Within r2SCAN on r2SCAN+rVV10 geometries, an N atom (in C2H6N; bonded to 2 C, and to 2 In of the surface) of the adsorbed product of the step SiMe3(NMe2) → SiMe3* + NMe2* on In2O3(111) (bixbyite, clean surface) (coverage 0.56 per nm²) (remark: the product may have lower forms) is found to have a ground-state Bader charge of N of -1.20 e, a final-state Bader charge of N, including the core-hole charge of -1.17 e and an adsorbate Bader electron gain in the core-hole state (overstates charge transfer) of 0.37.

A hydrogen interstitial (H_i) in w-aluminum nitride (charge +1) was studied in r2SCAN meta-GGA, where its Bader partial charge q on one nitrogen atom lying 1.0 Å from the defect center equals -1.95 e, its Bader partial charge q on one aluminum atom lying 2.0 Å from the defect center equals 2.38 e, its 3-atom average of the Al net atomic charge (Bader) at 2.3 Å from the defect center equals 2.40 e, its Bader partial charge q on one nitrogen atom lying 2.5 Å from the defect center equals -2.38 e, its 2-atom average of the N net atomic charge (Bader) at 2.6 Å from the defect center equals -2.38 e and its 6-atom average of the N net atomic charge (Bader) at 3.2 Å from the defect center equals -2.40 e.